First-principles data

With TASK, we obtain for a neutral bismuth antisite on the tellurium site (next to 2 Bi and 1 Sb) in a sheet of Bi₂Sb₂S₃Te₃ (simulation box of 20 atoms) (remark: doubtful: the moment doesn't fit the electron count, so bands are partly filled on this k-mesh) a net spin moment of the cell of 0.556 μB and a largest spin moment on one atom of 0.065 μB.
Calculations on a chromium substitutional on copper in chalcopyrite copper aluminum disulfide (1-in-10 replacement) with PBEsol+U yield a net spin moment of the cell of 5.003 μB and a largest spin moment on one atom of 4.292 μB.
Calculations on a neutral arsenic vacancy in ordered InP₀.₇₅As₀.₂₅ in #24 (simulation box of 32 atoms) with r2SCANh (remark: doubtful) yield a net spin moment of the cell of 0.250 μB and a largest spin moment on one atom of 0.035 μB.
Calculations on Mn substituting for Ti in ilmenite NiTiO3 in R-3 (25% Mn) with LAK (remark: not the ground state; doubtful: the moment doesn't fit the electron count, so bands are partly filled on this k-mesh) yield a net spin moment of the cell of 8.453 μB and a largest spin moment on one atom of 1.664 μB.
With PBEsol, we obtain for a manganese substitutional on silicon in hexagonal tungsten disilicide in #180 (1-in-18 replacement) (remark: doubtful: the moment doesn't fit the electron count, so bands are partly filled on this k-mesh) a net spin moment of the cell of 3.388 μB and a largest spin moment on one atom of 2.890 μB.
With AM05, we obtain for an iridium substitutional on tin in rock-salt tin(II) telluride in #225 (1-in-16 replacement) (remark: doubtful) a net spin moment of the cell of 1.002 μB and a largest spin moment on one atom of 0.274 μB.
With TPSS, we obtain for a neutral Cl vacancy in Li2TeCl6 in P-31m (27-atom cell) a net spin moment of the cell of 1 μB and a largest spin moment on one atom of 0.359 μB.
Calculations on Cu substituting for Pd in RaPdO3 in P63mc (1 in 6) with PBEsol+U (remark: doubtful: the moment doesn't fit the electron count, so bands are partly filled on this k-mesh) yield a net spin moment of the cell of 1.652 μB and a largest spin moment on one atom of 0.840 μB.
With BLYP, we obtain for an iridium substitutional on niobium in InNbO₄ (indium niobate) in #13 (1-in-4 replacement) a net spin moment of the cell of 2 μB and a largest spin moment on one atom of 1.005 μB.
Calculations on a chlorine substitutional on sulfur in FrAg₃S₂ in #164 (1-in-12 replacement) with r2SCAN+D3(BJ)-ATM yield a net spin moment of the cell of 1 μB and a largest spin moment on one atom of 0.165 μB.
Calculations on a chromium substitutional on tin in berndtite (tin disulfide) in #164 (1-in-9 replacement) with LDA+U (remark: doubtful: the moment doesn't fit the electron count, so bands are partly filled on this k-mesh) yield a net spin moment of the cell of 2.964 μB and a largest spin moment on one atom of 3.122 μB.
Calculations on a titanium substitutional on tin in Sn₆SiO₈ in #119 (1-in-12 replacement) with r2SCAN+D3(BJ) (remark: doubtful: the moment doesn't fit the electron count, so bands are partly filled on this k-mesh) yield a net spin moment of the cell of 1.333 μB and a largest spin moment on one atom of 0.562 μB.
Calculations on a tellurium substitutional on chlorine in CdBiS₂Cl in #12 (1-in-6 replacement) with PBEsol+D3(BJ) yield a net spin moment of the cell of 1 μB and a largest spin moment on one atom of 0.772 μB.
Calculations on a copper substitutional on mercury in cinnabar-type mercury(II) oxide (1-in-12 replacement) with PBEsol+SOC yield a net spin moment of the cell of 1.001 μB, a largest spin moment on one atom of 0.527 μB and a largest orbital moment on one atom, in size of 0.107 μB.
With DD-r2SCANH, we obtain for an indium substitutional on zinc (site 1 of 2) in ZnTe (zinc telluride) in #59 (1-in-12 replacement) (remark: doubtful) a net spin moment of the cell of 0.000 μB and a largest spin moment on one atom of 0.000 μB.
Calculations on a neutral iodine vacancy (site 2 of 2) in KNa₂ScI₆ in #146 (simulation box of 30 atoms) with r2SCAN yield a net spin moment of the cell of 1 μB and a largest spin moment on one atom of 0.619 μB.
Calculations on a neutral germanium antisite on the tellurium site (site 2 of 7) in ScGeSb₃Te₇ in #156 (simulation box of 36 atoms) with SCAN0 yield a net spin moment of the cell of 0.000 μB and a largest spin moment on one atom of 0.000 μB.
Calculations on a neutral Cu interstitial in BaMnS2O8 in R-3 (36-atom cell) with AK13 yield a net spin moment of the cell of 14 μB and a largest spin moment on one atom of 4.691 μB.
Calculations on a neutral indium vacancy (next to 1 As and 3 P) in ordered InP₀.₈As₀.₂ in #82 (simulation box of 30 atoms) with PBEsol (remark: doubtful: the moment doesn't fit the electron count, so bands are partly filled on this k-mesh) yield a net spin moment of the cell of 0.539 μB and a largest spin moment on one atom of 0.100 μB.
Calculations on a tellurium substitutional on iodine in a sheet of InPbClI₂ (25% Te-doped) with LDA (remark: doubtful) yield a net spin moment of the cell of 0.085 μB and a largest spin moment on one atom of 0.019 μB.
With r2SCAN, we obtain for a neutral scandium vacancy in Sc₂MoO₆ in #136 (simulation box of 36 atoms) a net spin moment of the cell of 1 μB and a largest spin moment on one atom of 0.924 μB.
Calculations on a ruthenium substitutional on copper in chalcopyrite-type CuPN₂ (6.25% Ru-doped) with r2SCAN yield a net spin moment of the cell of 1 μB and a largest spin moment on one atom of 0.621 μB.
With r2SCAN, we obtain for a phosphorus substitutional on oxygen (site 2 of 3) in Ba₂In₂O₅ (barium indate) in #46 (1-in-20 replacement) a net spin moment of the cell of 1 μB and a largest spin moment on one atom of 0.472 μB.
Calculations on a neutral indium vacancy (site 6 of 7) in In₇As₃Sb₄ in #8 (simulation box of 42 atoms) with r2SCAN+D4 (remark: doubtful) yield a net spin moment of the cell of 0.333 μB and a largest spin moment on one atom of 0.054 μB.
With mBEEF, we obtain for an yttrium substitutional on niobium in B-niobium(V) oxide in #15 (8.33% Y-doped) a net spin moment of the cell of 2 μB and a largest spin moment on one atom of 0.687 μB.
With r2SCAN, we obtain for a neutral tellurium vacancy (4-fold site) in Y₂PbTe₄ in #2 (simulation box of 35 atoms) (remark: doubtful: the moment doesn't fit the electron count, so bands are partly filled on this k-mesh) a net spin moment of the cell of 0.987 μB and a largest spin moment on one atom of 0.102 μB.
Calculations on a nitrogen substitutional on sulfur (site 4 of 4) in CsCrP₂S₇ in #5 (1-in-28 replacement) with r2SCAN+rVV10 yield a net spin moment of the cell of 11 μB and a largest spin moment on one atom of 2.833 μB.
With LDA, we obtain for a neutral selenium interstitial in Li₂MnSnSe₄ in #82 (simulation box of 32 atoms) a net spin moment of the cell of 0.000 μB and a largest spin moment on one atom of 4.058 μB.
With r2SCAN+rVV10, we obtain for a neutral interstitial hydrogen atom in CaCr₂Se₄ in #10 (simulation box of 28 atoms) a net spin moment of the cell of 25 μB and a largest spin moment on one atom of 3.215 μB.
With PBEsol, we obtain for a bismuth substitutional on sulfur (next to 4 Cd) in Cd₅HgS₆ in #3 (1-in-12 replacement) (remark: doubtful) a net spin moment of the cell of 0.248 μB and a largest spin moment on one atom of 0.073 μB.
With HSE03, we obtain for a neutral iridium vacancy (next to 11 Ir and 1 Mn) in MnIr₈ in #139 (simulation box of 27 atoms) (remark: doubtful) a net spin moment of the cell of 2.784 μB.
Calculations on Au substituting for Cd (site 2 of 2) in Cd5HgSe6 in P31m (1 in 15) with PBEsol (remark: doubtful) yield a net spin moment of the cell of 0.264 μB and a largest spin moment on one atom of 0.051 μB.